NiCu (C2/m), (100) surface, 12.1 Å film by DFT-PBEsol -> D(E) averaged from about 0.2 eV below to about 0.2 eV above EF 1.135 states/eV per atom, spin polarization near EF -58.79 %, maximum local spin moment 0.430 μB
monoclinic InVSe4 (No. 10) by DFT (LDA) -> D(E) averaged from about 0.2 eV below to about 0.2 eV above EF 0.571 states/eV per atom, spin polarization near EF 18.31 %, maximum local spin moment 0.356 μB
body-centered cubic gold by DFT (LDA) (remark: doubtful) -> D(E) averaged from about 0.2 eV below to about 0.2 eV above EF 0.275 states/eV per atom
TaNbN2 (Pmc21) by rev-vdW-DF2 -> D(E) averaged from about 0.2 eV below to about 0.2 eV above EF 0.292 states/eV per atom
tetragonal Nb2RuPt(110) surface (No. 123), 8.1-Å-thick slab by rev-vdW-DF2 -> D(E) averaged from about 0.2 eV below to about 0.2 eV above EF 0.991 states/eV per atom
Hf2NbN3 (Immm) by DFT-PBEsol -> D(E) averaged from about 0.2 eV below to about 0.2 eV above EF 0.310 states/eV per atom
cubic elemental potassium (No. 229) by AM05 -> D(E) averaged from about 0.2 eV below to about 0.2 eV above EF 0.748 states/eV per atom, ⟨vF⟩ 8.344 10⁵ m/s
rhombohedral Ge2MoCrTe6 (No. 146) by DFT-PBE -> D(E) averaged from about 0.2 eV below to about 0.2 eV above EF 0.342 states/eV per atom, spin polarization near EF 6.53 %, maximum local spin moment 3.090 μB
monoclinic Ta6Mo(001) surface (No. 12), 7.2-Å-thick slab by RPBE -> D(E) averaged from about 0.2 eV below to about 0.2 eV above EF 1.026 states/eV per atom
orthorhombic HfZrSi2(010) surface (No. 26), 15.7-Å-thick slab by DFT-PBEsol -> D(E) averaged from about 0.2 eV below to about 0.2 eV above EF 0.570 states/eV per atom
orthorhombic Zr2PtNi(010) surface (No. 38), 5.1-Å-thick slab by DFT-PBEsol -> D(E) averaged from about 0.2 eV below to about 0.2 eV above EF 0.767 states/eV per atom
hexagonal germanium(10-10) surface (No. 194), 10.3-Å-thick slab by vdW-DF2 (remark: doubtful: the cells may differ in a second way, such as a distortion that only some of them made, so their differences needn't come from the stated change) -> D(E) averaged from about 0.2 eV below to about 0.2 eV above EF 0.360 states/eV per atom
elemental bismuth, (0001)-oriented film, ~8 Å thick, outermost Bi replaced by Sn by DFT-PBE -> D(E) averaged from about 0.2 eV below to about 0.2 eV above EF 0.838 states/eV per atom
cubic nickel disilicide(110) surface (No. 225), 17.3-Å-thick slab by DFT-PBE -> D(E) averaged from about 0.2 eV below to about 0.2 eV above EF 0.304 states/eV per atom
tetragonal KNi2Se2(100) surface (No. 139), 5.8-Å-thick slab by DFT-PBEsol -> D(E) averaged from about 0.2 eV below to about 0.2 eV above EF 1.177 states/eV per atom
Cu, (0001) film, about 8 Å thick, with Pd for the outermost Cu by DFT-PBEsol -> D(E) averaged from about 0.2 eV below to about 0.2 eV above EF 0.414 states/eV per atom
rhombohedral PdNi(10-10) surface (No. 166), 4.6-Å-thick slab by PW91 -> D(E) averaged from about 0.2 eV below to about 0.2 eV above EF 1.601 states/eV per atom, spin polarization near EF -76.75 %, maximum local spin moment 0.926 μB
monoclinic HfTi(010) surface (No. 8), 7.6-Å-thick slab by DFT-PBEsol -> D(E) averaged from about 0.2 eV below to about 0.2 eV above EF 1.118 states/eV per atom
MgLiSn (F-43m), (110) surface, 4.5 Å film by DFT-PBE -> D(E) averaged from about 0.2 eV below to about 0.2 eV above EF 0.802 states/eV per atom
orthorhombic PtNiGe2 (No. 26) by DFT-PBE -> D(E) averaged from about 0.2 eV below to about 0.2 eV above EF 0.285 states/eV per atom
Ge3C (P3m1), (11-20) surface, 3.6 Å film by DFT-PBEsol -> D(E) averaged from about 0.2 eV below to about 0.2 eV above EF 0.169 states/eV per atom
trigonal Ti3CN2(10-10) surface (No. 164), 10.4-Å-thick slab by DFT-PBEsol (remark: doubtful: the average over energy may be far from the value at the Fermi level itself, and can even change the other way) -> D(E) averaged from about 0.2 eV below to about 0.2 eV above EF 0.389 states/eV per atom
C16 Zr2Fe(101) surface, 10.4-Å-thick slab by DFT-PBEsol -> D(E) averaged from about 0.2 eV below to about 0.2 eV above EF 1.234 states/eV per atom
monoclinic PdNiGeSi(001) surface (No. 4), 5.6-Å-thick slab by DFT-PBEsol -> D(E) averaged from about 0.2 eV below to about 0.2 eV above EF 0.496 states/eV per atom